Computed values

According to r²SCAN+rVV10, InLa2Te (Cmcm, no. 63) has a Fermi-level DOS including spin-orbit effects of 0.60 per eV per atom. At the r²SCAN level, CrMn3Te4 (P-3m1, no. 164) shows a Fermi-level DOS including spin-orbit effects of 0.51 per eV per atom. According to r²SCAN, RhPdTe (P2_1/m, no. 11) has a Fermi-level DOS including spin-orbit effects of 0.59 per eV per atom. At the r²SCAN+rVV10 level, AuCeI6 (P-1, no. 2) shows a Fermi-level DOS including spin-orbit effects of 0.36 per eV per atom. At the r²SCAN level, Ir2V3Ti3 (R32, no. 155) shows a Fermi-level DOS including spin-orbit effects of 0.77 per eV per atom and a cohesion energy calculated with SO coupling of 5.67 eV atom⁻¹. According to r²SCAN, OsLiO4 (P2/c, no. 13) has a Fermi-level DOS including spin-orbit effects of 0.30 per eV per atom and a cohesion energy calculated with SO coupling of 4.83 eV atom⁻¹. According to r²SCAN, SnInCoLa2 (P4/mmm, no. 123) has a Fermi-level DOS including spin-orbit effects of 0.59 per eV per atom. According to r²SCAN, Ca2NiSn2 (Pmmn) has a Fermi-level DOS including spin-orbit effects of 0.47 per eV per atom.